DFT results

* diffusion of the N vacancy along the (11-21) twin boundary in WC-type TaN: r2SCAN (remark: not checked against measurements) segregation energy referenced to the identical defect in bulk TaN (negative values favor segregation) -1.47 eV